Calculated properties

Within hybrid DFT (HSE06), Ti4ZnCoN2 (space group Amm2) (+2.4% biaxial strain in the (010) plane, other dimensions held) is found to have a density of states within about 0.2 eV of the Fermi energy of 0.414 states/eV per atom, a strain energy E_s of 18.70 meV atom⁻¹ and an avg. in-plane stress (+ = tension) of 9.836 GPa.

ZrAu3 (space group P63/mmc) was studied in optB86b-vdW, where its density of states within about 0.2 eV of the Fermi energy equals 0.675 states/eV per atom.